DFT results

When the band of the C-C stretch of CH3 bonded to C (mixed with the O-C stretch of CH bonded to two C and O; the lower in wavenumber of 2 such; one mode per cell) at the reacting site after the step O-AlMe(OiPr)* + H2O → O-Al(OH)(OiPr)* + CH4 (earlier: AlMe2(OiPr) monomer binds at O-H and loses Me as CH4) on OH-terminated amorphous InGaZnO4 (6.9 OH nm⁻²) (1.2 nm² supercell) is calculated with PBEsol (remark: such values missed their lab check in r2SCAN+rVV10; one small patch, and a learned potential made the glass; the product may have lower forms), the harmonic frequency is 832 cm-1.
When Ni(NO)* → Ni* + NO* on the Al-terminated (100) surface of NiAl is calculated with r2SCAN+rVV10//rev-vdW-DF2 (remark: this method puts whole depositions too far uphill), the reaction energy E_rxn, non-interacting separate adsorbates is -1.27 eV.
When interstitial O near the interface of amorphous HfO2 on amorphous In2O3 (2.4 Å into the amorphous HfO2 from interface 1, bonded to 1 Hf + 2 O at charge +2, bonded to 2 Hf + 2 In at charge -2, Fermi level at the VBM of amorphous In2O3, against O2 molecules) is calculated with r2SCAN (remark: one site in one model; the defect moves or rebonds away from this site; not checked against measurements), the defect formation energy in charge state +1 is 0.31 eV, the defect formation energy in charge state 0 is 0.46 eV, the defect formation energy in charge state -1 is 1.44 eV and the defect formation energy in charge state -2 is 1.84 eV.
When a Ge–S defect pair (Ge_C–S_C) in cubic diamond (C) (charge -1, spin 1/2, about Cs symmetry, nucleus: C with 4 C at 1.51 to 1.59 Å, 4.17 Å from the atom with the most spin, mean of 2 alike) is calculated with HSE06, the ¹³C Fermi contact term a is 23.1 MHz, the axial component b of the carbon-13 hyperfine tensor (A∥ = a + 2b) is -0.41 MHz, the atomic spin population (Voronoi partitioning) is 0.014 electrons, the Ns↑ − Ns↓ in the atom's PAW sphere is 0.003 electrons and the p-orbital spin population in the atom's PAW sphere is -0.001 electrons.
We ran PBEsol on HSE06 geometries on Mg on Al's site in θ-Al2O3 (C2/m) (charge +1, spin 1, on the Al site with 6 O at a mean 1.93 Å, about Cs symmetry, nucleus: Al with 6 O at 1.87 to 1.97 Å, 1.97 Å from the atom with the most spin, mean of 2 alike) (remark: the isotropic part lacks core polarization) and found that its isotropic hyperfine parameter a for ²⁷Al is -5.71 MHz and its axial part b of the aluminum-27 hyperfine interaction (A∥ = A_iso + 2b) is 0.29 MHz.
When a P adatom on Al(110) is calculated with transition-state theory on r2SCAN+rVV10 (remark: this method missed its lab check on barriers), the surface-diffusion hop rate per path, lowest-barrier direction, 25 °C is 6.2 s⁻¹, the surface-diffusion hop rate per path, lowest-barrier direction, 100 °C is 1200 s⁻¹, the surface-diffusion hop rate per path, lowest-barrier direction, 250 °C is 510000 s⁻¹ and the surface-diffusion hop rate per path, lowest-barrier direction, 400 °C is 1.4e+07 s⁻¹.
When the etch step (*N)2SiF2 + HF(g) + HF(g) → (*N)SiF3 + *NH + HF(g) (HF breaking the Si-N back bond, with a second HF as the proton's relay; once the site has reacted with 1 HF; the site also has a dative bond to *NH2) on β-Si3N4(0001) terminated with 6.0 NH2/nm² and 6.0 NH/nm² (surface unit cell of 1.50 nm²) is calculated with r2SCAN+rVV10 (remark: the saddle covers only a later part of the step), the zero-point energy contribution to the activation energy from the adsorbed state is 0.00 eV and the ZPE correction to the transition-state energy (vs. separated reactants) is 0.17 eV.
When Hf-site Mn in HfZrO4 (Cmmm) is calculated with r2SCAN (remark: this charge state isn't settled), the d_min(Mn–O), q = -2 is 2.12 Å and the off-center distance of the Mn dopant, charge state -2 is 0.00 Å.